Relaxed structures from a DFT study of randomly placed W atoms on Mo sites in Mo (Im-3m); 12.0 per 100 lattice sites

They can include metastable forms, forms that only their symmetry keeps from distorting, and reference structures, such as a clean host or a free molecule. Many lattices were held, and may come from another functional. Learned potentials proposed many of the starting structures, and made any amorphous part.

A periodic cell (176 Mo and 24 W atoms), relaxed in PBEsol with the lattice free:
200
Lattice="-3.1318 -6.2447 -12.4961 3.1321 -12.4802 6.2435 -14.0777 -1.557 4.6802" pbc="T T T"
Mo -4.697 -7.805 -10.938
Mo -6.258 -9.363 -9.375
Mo -3.134 -9.364 -9.375
Mo -6.26 -6.243 -9.375
Mo -3.135 -6.241 -9.372
W -1.569 -14.044 -7.817
Mo -7.821 -10.923 -7.814
Mo -4.697 -10.925 -7.814
Mo -1.568 -10.922 -7.811
Mo -14.08 -7.805 -7.812
Mo -10.952 -7.804 -7.815
Mo -7.819 -7.803 -7.814
Mo -4.693 -7.805 -7.813
W -1.57 -7.808 -7.811
Mo -4.696 -4.681 -7.81
Mo -6.256 -15.603 -6.252
Mo -3.132 -15.607 -6.251
W -12.518 -12.483 -6.254
Mo -9.385 -12.484 -6.253
Mo -6.256 -12.483 -6.253
W -9.385 -9.362 -6.25
Mo -6.261 -9.363 -6.251
Mo -3.138 -9.364 -6.25
Mo -12.516 -6.245 -6.254
Mo -9.388 -6.248 -6.253
Mo -6.257 -6.241 -6.252
Mo -3.132 -12.481 -6.25
Mo -15.642 -9.36 -6.249
Mo -12.511 -9.365 -6.248
Mo -3.131 -6.239 -6.246
Mo -7.818 -17.165 -4.691
Mo -4.692 -17.166 -4.689
Mo -1.565 -17.163 -4.688
Mo -14.082 -14.04 -4.689
Mo -10.951 -14.042 -4.691
Mo -7.82 -14.041 -4.691
Mo -4.693 -14.043 -4.691
Mo -1.566 -14.043 -4.688
Mo -14.081 -10.921 -4.693
Mo -10.951 -10.923 -4.69
Mo -7.821 -10.923 -4.689
Mo -4.695 -10.92 -4.687
Mo -1.567 -10.921 -4.685
Mo -14.078 -7.801 -4.69
Mo -10.951 -7.801 -4.689
Mo -7.82 -7.8 -4.689
Mo -4.693 -7.801 -4.688
Mo -1.565 -7.803 -4.689
Mo -7.82 -4.683 -4.69
Mo -4.696 -4.68 -4.689
Mo -1.566 -4.678 -4.69
Mo -9.385 -18.727 -3.133
Mo -6.255 -18.728 -3.133
Mo -12.517 -15.603 -3.131
W -9.385 -15.601 -3.131
Mo -6.257 -15.603 -3.127
Mo -3.134 -15.605 -3.129
Mo -0.002 -15.603 -3.129
Mo -12.515 -12.482 -3.133
Mo -9.385 -12.484 -3.129
Mo -6.254 -12.48 -3.128
Mo -3.132 -12.48 -3.127
W -0.001 -12.483 -3.128
Mo -12.515 -9.362 -3.124
Mo -9.387 -9.36 -3.131
Mo -6.259 -9.362 -3.127
Mo -3.133 -9.358 -3.127
Mo -0.002 -9.365 -3.126
Mo -15.644 -6.24 -3.135
Mo -12.512 -6.238 -3.131
Mo -9.384 -6.237 -3.125
Mo -6.256 -6.239 -3.126
W -3.13 -6.24 -3.124
Mo -6.262 -3.117 -3.128
Mo -3.134 -3.123 -3.128
Mo -14.082 -17.161 -1.573
Mo -10.948 -17.163 -1.571
Mo -7.819 -17.166 -1.569
Mo -4.69 -17.164 -1.569
W -14.079 -14.037 -1.565
Mo -10.952 -14.041 -1.571
Mo -7.821 -14.041 -1.569
Mo -4.693 -14.042 -1.569
Mo -1.565 -14.044 -1.57
Mo -14.08 -10.921 -1.569
Mo -10.947 -10.922 -1.568
Mo -7.821 -10.922 -1.568
Mo -4.691 -10.92 -1.566
Mo -1.565 -10.92 -1.566
W -14.079 -7.797 -1.569
Mo -10.951 -7.799 -1.567
Mo -7.824 -7.8 -1.566
Mo -4.693 -7.802 -1.565
Mo -1.56 -7.801 -1.564
Mo -14.076 -4.681 -1.57
Mo -10.949 -4.679 -1.566
Mo -7.819 -4.679 -1.563
Mo -4.695 -4.678 -1.565
Mo -1.56 -4.675 -1.565
W -1.567 -1.561 -1.565
W -12.511 -18.72 -0.01
Mo -12.511 -15.601 -0.006
Mo -9.384 -15.601 -0.013
Mo -6.256 -15.606 -0.006
Mo -3.129 -15.604 -0.01
Mo 0 -15.6 -0.008
Mo -12.51 -12.481 -0.008
Mo -9.382 -12.48 -0.008
Mo -6.255 -12.48 -0.007
Mo -3.128 -12.478 -0.004
W 0.001 -12.484 -0.01
W -12.511 -9.363 -0.002
Mo -9.385 -9.361 -0.01
Mo -6.261 -9.362 -0.006
Mo -3.128 -9.357 -0.004
Mo 0.004 -9.363 -0.002
Mo -12.512 -6.239 -0.008
Mo -9.381 -6.236 -0.002
Mo -6.256 -6.24 -0.002
W -3.127 -6.239 -0.008
Mo -0.001 -6.239 -0.003
Mo -9.385 -3.115 -0.007
Mo -6.256 -3.118 0.001
Mo -3.129 -3.121 -0.001
Mo 0.002 -3.119 0
Mo -0.004 0.001 0.002
Mo -10.945 -17.161 1.55
Mo -7.819 -17.163 1.55
Mo -10.945 -14.042 1.552
Mo -7.821 -14.04 1.552
Mo -4.69 -14.041 1.552
Mo -1.563 -14.044 1.552
Mo 1.568 -14.044 1.558
Mo -10.944 -10.921 1.558
Mo -7.819 -10.92 1.554
Mo -4.692 -10.919 1.556
Mo -1.562 -10.921 1.554
Mo -14.08 -7.798 1.551
Mo -10.948 -7.797 1.556
Mo -7.82 -7.801 1.555
Mo -4.693 -7.803 1.556
Mo -1.563 -7.801 1.559
Mo -14.077 -4.678 1.555
Mo -10.95 -4.677 1.556
Mo -7.82 -4.676 1.557
Mo -4.692 -4.678 1.559
Mo -1.562 -4.678 1.558
Mo -7.819 -1.56 1.559
Mo -4.692 -1.559 1.561
Mo -12.505 -15.602 3.116
Mo -9.379 -15.601 3.111
W -6.255 -15.602 3.114
Mo -12.509 -12.48 3.116
Mo -9.38 -12.48 3.117
Mo -6.254 -12.481 3.116
W -3.125 -12.478 3.117
Mo -0.002 -12.483 3.113
W -12.514 -9.359 3.115
Mo -9.384 -9.359 3.116
Mo -6.257 -9.361 3.12
Mo -3.127 -9.364 3.119
Mo 0.001 -9.361 3.119
Mo -12.509 -6.238 3.117
W -9.382 -6.237 3.121
W -6.257 -6.241 3.117
Mo -3.131 -6.242 3.114
Mo -0.002 -6.237 3.119
Mo -12.517 -3.118 3.12
Mo -9.387 -3.119 3.117
Mo -6.255 -3.119 3.123
Mo -10.945 -14.041 4.679
Mo -7.82 -14.04 4.678
Mo -4.687 -14.04 4.679
Mo -1.559 -14.039 4.679
W -10.943 -10.92 4.681
Mo -7.82 -10.919 4.679
Mo -4.691 -10.919 4.679
Mo -1.561 -10.918 4.681
Mo 1.568 -10.922 4.679
Mo -10.95 -7.8 4.682
Mo -7.815 -7.801 4.682
Mo -4.686 -7.801 4.681
W -1.561 -7.8 4.681
Mo -10.951 -4.678 4.681
Mo -7.82 -4.677 4.683
Mo -9.383 -15.603 6.237
Mo -12.509 -12.481 6.237
Mo -9.38 -12.481 6.245
W -6.254 -12.478 6.242
Mo -3.124 -12.481 6.24
Mo -0.001 -12.48 6.242
Mo -12.511 -9.358 6.237
Mo -9.381 -9.356 6.243
W -6.251 -9.361 6.246
Mo -12.511 -6.234 6.242
Mo -10.948 -14.041 7.802
Mo -7.819 -14.042 7.803
Mo -10.948 -10.918 7.799
Mo -7.82 -10.919 7.805
W -9.383 -12.481 9.368

A periodic cell (176 Mo and 24 W atoms), relaxed in PBEsol with the lattice free:
200
Lattice="0.0086 -6.2396 -12.496 -12.4954 -6.2433 3.1345 -6.2558 12.5082 -6.2583" pbc="T T T"
W -7.809 4.704 -17.19
Mo -3.119 0.017 -15.623
Mo -12.496 3.147 -15.624
Mo -9.371 3.143 -15.622
Mo -6.243 3.139 -15.627
Mo -6.25 6.269 -15.628
Mo -17.183 -1.539 -14.056
Mo -14.058 -1.54 -14.058
Mo -10.932 -1.545 -14.062
Mo -7.805 -1.545 -14.056
Mo -4.679 -1.546 -14.058
Mo -17.182 1.585 -14.059
Mo -14.057 1.583 -14.061
Mo -10.935 1.582 -14.062
Mo -7.806 1.577 -14.06
Mo -4.685 1.574 -14.063
Mo -10.937 4.709 -14.061
Mo -7.808 4.703 -14.066
Mo -4.686 4.702 -14.066
Mo -12.492 -6.229 -12.491
W -15.618 -3.104 -12.494
Mo -12.495 -3.105 -12.496
Mo -9.374 -3.106 -12.495
Mo -6.242 -3.111 -12.498
Mo -3.113 -3.111 -12.496
Mo -15.62 0.018 -12.496
Mo -12.496 0.018 -12.499
Mo -9.371 0.021 -12.503
Mo -6.243 0.016 -12.497
Mo -3.119 0.011 -12.498
Mo -15.62 3.144 -12.502
Mo -12.495 3.144 -12.498
W -9.371 3.141 -12.5
Mo -6.248 3.14 -12.499
Mo -9.371 6.264 -12.5
W -6.247 6.266 -12.503
Mo -6.25 9.387 -12.505
Mo -14.053 -7.794 -10.926
Mo -10.929 -7.794 -10.93
Mo -7.799 -7.797 -10.931
Mo -4.676 -7.804 -10.932
Mo -14.053 -4.669 -10.928
Mo -10.929 -4.671 -10.932
Mo -7.809 -4.673 -10.935
Mo -4.68 -4.676 -10.934
Mo -1.555 -4.679 -10.937
Mo -14.055 -1.541 -10.932
Mo -10.932 -1.545 -10.938
Mo -7.811 -1.546 -10.937
Mo -4.684 -1.549 -10.938
Mo -17.183 1.583 -10.936
Mo -14.06 1.581 -10.94
Mo -10.934 1.576 -10.938
Mo -7.806 1.575 -10.936
Mo -4.684 1.575 -10.939
Mo -14.064 4.706 -10.94
Mo -10.935 4.703 -10.936
Mo -7.807 4.699 -10.938
Mo -4.685 4.7 -10.939
Mo -7.812 7.825 -10.937
Mo -12.49 -9.358 -9.364
W -9.365 -9.361 -9.368
Mo -12.491 -6.233 -9.366
Mo -9.367 -6.235 -9.367
Mo -6.24 -6.237 -9.371
Mo -3.117 -6.24 -9.371
Mo -15.618 -3.107 -9.37
Mo -12.487 -3.107 -9.37
W -9.369 -3.111 -9.369
W -6.249 -3.113 -9.374
Mo -3.12 -3.116 -9.376
Mo -15.622 0.021 -9.371
Mo -12.497 0.019 -9.373
Mo -9.372 0.013 -9.375
Mo -6.244 0.013 -9.372
Mo -3.12 0.012 -9.377
Mo -15.623 3.144 -9.376
Mo -12.502 3.138 -9.376
Mo -9.373 3.134 -9.378
Mo -6.245 3.134 -9.373
Mo -3.123 3.135 -9.376
Mo -12.502 6.265 -9.38
Mo -9.374 6.263 -9.375
Mo -6.248 6.261 -9.379
Mo -6.252 9.389 -9.38
Mo -14.051 -7.794 -7.803
Mo -10.927 -7.799 -7.806
Mo -7.803 -7.801 -7.804
W -14.053 -4.667 -7.805
Mo -10.929 -4.675 -7.805
Mo -7.807 -4.68 -7.806
W -4.681 -4.681 -7.806
Mo -1.557 -4.68 -7.807
W -4.678 -1.555 -7.811
W -1.559 -1.557 -7.809
W -14.056 -1.545 -7.807
Mo -10.933 -1.544 -7.807
Mo -7.81 -1.548 -7.808
Mo -17.185 1.582 -7.807
Mo -14.062 1.575 -7.811
Mo -10.934 1.576 -7.813
Mo -7.81 1.576 -7.814
Mo -4.685 1.573 -7.811
Mo -17.183 4.706 -7.81
W -14.063 4.701 -7.814
W -10.94 4.699 -7.814
Mo -7.811 4.696 -7.816
Mo -4.69 4.695 -7.813
Mo -10.938 7.826 -7.818
Mo -7.812 7.824 -7.82
Mo -4.691 7.821 -7.817
Mo -9.374 3.137 -6.252
Mo -3.12 3.133 -6.253
W -9.373 6.264 -6.251
Mo -6.253 6.257 -6.257
Mo -9.378 9.382 -6.254
Mo -6.253 9.383 -6.258
Mo -12.492 -9.361 -6.241
Mo -12.492 -6.236 -6.242
Mo -9.369 -6.241 -6.242
Mo -6.243 -6.241 -6.243
Mo -12.492 -3.11 -6.242
Mo -9.374 -3.114 -6.244
Mo -6.244 -3.116 -6.245
Mo -3.118 -3.12 -6.243
Mo -15.621 0.016 -6.242
Mo -12.495 0.016 -6.245
Mo -9.373 0.018 -6.249
W -6.246 0.016 -6.248
Mo -3.12 0.009 -6.247
Mo -15.623 3.14 -6.245
Mo -12.501 3.133 -6.248
Mo -6.247 3.132 -6.248
Mo -15.625 6.262 -6.248
Mo -12.499 6.262 -6.249
Mo -10.933 -7.802 -4.681
Mo -14.054 -4.676 -4.679
Mo -10.931 -4.679 -4.681
Mo -7.808 -4.679 -4.684
Mo -4.68 -4.683 -4.683
Mo -4.683 -1.554 -4.682
Mo -1.557 -1.558 -4.682
Mo -14.058 -1.548 -4.683
Mo -10.932 -1.548 -4.682
W -7.811 -1.55 -4.685
Mo -14.064 1.575 -4.682
Mo -10.936 1.576 -4.685
Mo -7.81 1.573 -4.685
Mo -4.681 1.574 -4.684
Mo -1.562 1.568 -4.689
Mo -17.186 4.703 -4.686
Mo -14.064 4.701 -4.686
W -10.938 4.697 -4.686
Mo -7.811 4.696 -4.687
Mo -4.686 4.696 -4.69
Mo -14.064 7.826 -4.687
Mo -10.941 7.824 -4.688
Mo -7.812 7.823 -4.69
Mo -4.691 7.816 -4.694
Mo -12.494 -6.241 -3.114
Mo -9.371 -6.243 -3.12
Mo -12.496 -3.115 -3.121
W -9.371 -3.121 -3.118
W -6.245 -3.122 -3.122
Mo -3.123 -3.12 -3.122
Mo -15.624 0.012 -3.122
Mo -12.5 0.014 -3.123
Mo -9.378 0.013 -3.123
Mo -6.247 0.01 -3.122
Mo -3.119 0.005 -3.124
Mo -15.626 3.139 -3.121
Mo -12.5 3.134 -3.122
Mo -9.374 3.132 -3.121
W -6.249 3.133 -3.122
Mo -3.124 3.134 -3.125
Mo -15.627 6.264 -3.125
Mo -12.503 6.26 -3.125
Mo -9.376 6.26 -3.128
Mo -6.252 6.253 -3.127
Mo -10.936 -4.68 -1.554
Mo -7.807 -4.685 -1.555
Mo -14.059 -1.55 -1.559
W -10.94 -1.551 -1.557
Mo -7.811 -1.555 -1.56
Mo -4.685 -1.559 -1.562
Mo -1.562 -1.561 -1.561
Mo -14.064 1.573 -1.559
Mo -10.94 1.571 -1.558
Mo -7.813 1.571 -1.559
Mo -4.684 1.568 -1.56
Mo -1.564 1.565 -1.565
Mo -12.496 -6.243 0.009
Mo -12.501 -3.118 0.008
W -9.372 -3.122 0.008
Mo -6.245 -3.12 0.004
Mo -9.374 0.008 0.002
W -6.247 0.003 0.001
Mo -3.126 0 0.001
Mo -0.003 0 -0.001
Mo -10.937 -4.684 1.571

A periodic cell (176 Mo and 24 W atoms), relaxed in PBEsol with the lattice free:
200
Lattice="0.0002 12.4938 6.2474 -0.0005 6.2471 -12.4952 -15.628 0 -0.0006" pbc="T T T"
Mo -3.121 6.246 -12.493
W -14.068 7.808 -10.935
Mo -10.941 7.807 -10.934
W -7.822 7.806 -10.935
Mo -4.687 7.807 -10.934
Mo -1.564 7.81 -10.93
Mo -12.502 6.245 -9.374
Mo -9.38 6.245 -9.37
Mo -6.252 6.247 -9.37
Mo -3.124 6.249 -9.367
Mo -0.002 6.25 -9.369
Mo -12.503 9.37 -9.372
Mo -9.378 9.372 -9.371
W -6.251 9.37 -9.372
Mo -3.124 9.371 -9.369
Mo -0.005 9.374 -9.371
Mo -12.501 12.49 -9.372
Mo -14.067 4.687 -7.809
Mo -10.94 4.688 -7.805
Mo -7.811 4.688 -7.808
Mo -4.688 4.688 -7.813
Mo -1.565 4.687 -7.811
Mo -14.063 7.81 -7.813
W -10.94 7.808 -7.808
Mo -7.817 7.81 -7.81
Mo -4.689 7.81 -7.805
Mo -1.562 7.81 -7.805
Mo -14.067 10.932 -7.813
Mo -10.939 10.927 -7.81
Mo -7.812 10.936 -7.807
W -4.687 10.937 -7.806
Mo -1.565 10.936 -7.81
Mo -14.065 14.055 -7.811
Mo -10.94 14.055 -7.808
W -7.813 14.058 -7.809
Mo -4.688 14.056 -7.811
W -1.562 14.052 -7.812
Mo -15.626 6.246 -6.25
W -12.503 12.491 -6.25
Mo -12.504 3.126 -6.247
Mo -9.378 3.127 -6.247
Mo -6.252 3.126 -6.248
W 0.001 3.123 -6.249
Mo -9.376 6.247 -6.245
Mo -6.252 6.246 -6.248
Mo -3.128 6.247 -6.247
Mo -12.503 6.251 -6.249
Mo -12.505 9.372 -6.247
Mo -9.375 9.37 -6.245
Mo -6.252 9.37 -6.249
Mo -3.124 9.374 -6.244
Mo 0.001 9.37 -6.249
Mo -15.626 12.489 -6.247
Mo -9.377 12.493 -6.247
Mo -6.251 12.496 -6.241
Mo -3.124 12.494 -6.244
Mo -12.504 15.619 -6.248
Mo -9.375 15.62 -6.246
Mo -6.251 15.619 -6.243
W -3.126 15.615 -6.244
Mo -0.003 15.619 -6.247
Mo -14.065 4.687 -4.684
Mo -10.941 4.688 -4.683
Mo -7.815 4.685 -4.684
Mo -4.691 4.679 -4.688
Mo -1.561 4.686 -4.687
Mo -14.067 7.812 -4.688
Mo -10.941 7.812 -4.688
Mo -7.812 7.808 -4.688
Mo -4.688 7.805 -4.685
W -1.559 7.809 -4.686
Mo -14.065 10.932 -4.685
Mo -10.937 10.931 -4.685
Mo -7.813 10.932 -4.685
Mo -4.689 10.932 -4.685
Mo -1.561 10.929 -4.683
W -14.065 14.06 -4.685
W -10.94 14.059 -4.683
Mo -7.816 14.06 -4.686
Mo -4.689 14.055 -4.677
Mo -1.558 14.052 -4.684
Mo -14.069 17.181 -4.687
Mo -10.939 17.177 -4.688
Mo -7.814 17.184 -4.685
Mo -4.688 17.182 -4.684
Mo -1.563 17.181 -4.681
Mo -12.501 3.126 -3.126
Mo -9.379 3.125 -3.127
Mo -6.254 3.122 -3.119
Mo -3.124 3.125 -3.123
Mo 0 3.121 -3.127
Mo -12.504 6.25 -3.124
Mo -9.376 6.249 -3.123
Mo -6.252 6.242 -3.127
W -3.126 6.241 -3.124
Mo 0.001 6.246 -3.122
Mo -15.625 9.372 -3.121
Mo -12.503 9.371 -3.124
Mo -9.374 9.371 -3.124
Mo -6.254 9.372 -3.13
Mo -3.126 9.37 -3.122
Mo -15.626 12.491 -3.123
Mo -12.502 12.492 -3.123
Mo -9.373 12.494 -3.125
Mo -6.253 12.495 -3.121
Mo -3.125 12.49 -3.124
Mo -12.502 15.623 -3.122
Mo -9.374 15.621 -3.123
Mo -6.253 15.621 -3.122
Mo -3.127 15.617 -3.127
Mo 0 15.619 -3.122
Mo -14.066 1.562 -1.565
Mo -10.939 1.562 -1.569
Mo -7.821 1.561 -1.56
Mo -4.687 1.562 -1.563
Mo -1.563 1.56 -1.562
Mo -14.064 4.685 -1.566
Mo -10.941 4.688 -1.565
Mo -7.818 4.685 -1.563
Mo -4.689 4.683 -1.557
Mo -1.561 4.681 -1.561
Mo -14.066 7.809 -1.561
Mo -10.938 7.812 -1.565
Mo -7.813 7.808 -1.561
W -4.694 7.806 -1.56
Mo -1.563 7.808 -1.56
Mo -14.065 10.931 -1.56
Mo -10.937 10.932 -1.561
Mo -7.813 10.931 -1.564
Mo -4.691 10.93 -1.564
Mo -1.56 10.934 -1.561
Mo -14.064 14.056 -1.562
W -10.938 14.059 -1.562
Mo -7.814 14.057 -1.564
Mo -4.69 14.053 -1.561
Mo -1.561 14.054 -1.567
Mo -6.255 -0.001 -0.002
Mo 0 0 0
Mo -12.501 3.122 -0.004
Mo -9.38 3.124 -0.004
W -6.251 3.124 0.001
Mo -3.124 3.122 0.001
Mo -0.003 3.124 -0.004
Mo -15.626 6.244 -0.001
Mo -12.504 6.243 -0.002
Mo -9.379 6.249 0
Mo -6.254 6.244 0.001
Mo -3.124 6.247 -0.001
Mo -12.503 9.371 -0.003
Mo -9.376 9.371 -0.003
Mo -6.252 9.369 -0.001
W -3.125 9.373 0.004
Mo 0.001 9.374 0.002
Mo -15.626 12.499 -0.003
Mo -12.5 12.494 -0.001
Mo -9.376 12.494 -0.003
Mo -6.253 12.493 0
Mo -3.126 12.492 -0.003
Mo -3.123 15.616 -0.007
Mo -14.065 4.683 1.558
Mo -10.941 4.686 1.558
Mo -7.817 4.684 1.56
Mo -4.686 4.687 1.564
Mo -1.564 4.685 1.559
Mo -14.062 7.805 1.56
Mo -10.943 7.808 1.56
Mo -7.816 7.806 1.562
Mo -4.69 7.81 1.558
Mo -1.56 7.808 1.56
Mo -14.064 10.933 1.559
Mo -10.94 10.931 1.56
Mo -7.818 10.928 1.558
Mo -4.688 10.936 1.562
Mo -1.56 10.937 1.561
Mo -14.066 14.055 1.563
Mo -10.937 14.056 1.558
Mo -7.813 14.057 1.563
W -4.687 14.058 1.559
Mo -1.564 14.057 1.56
Mo -15.625 6.245 3.12
W -9.38 6.246 3.122
Mo -6.252 6.25 3.124
Mo -3.127 6.247 3.12
W -15.625 9.371 3.12
Mo -12.505 9.37 3.12
Mo -9.379 9.367 3.121
Mo -6.25 9.37 3.122
Mo -3.123 9.37 3.123
Mo -12.498 12.495 3.122
Mo -9.376 12.49 3.119
W -6.257 12.493 3.122
Mo -3.127 12.498 3.124
Mo -0.003 12.494 3.123
Mo -14.066 10.934 4.681
Mo -10.939 10.93 4.679
Mo -7.816 10.928 4.685
W -4.687 10.931 4.687
Mo -1.564 10.932 4.686
W -12.5 12.489 6.244
Mo -9.383 12.489 6.245
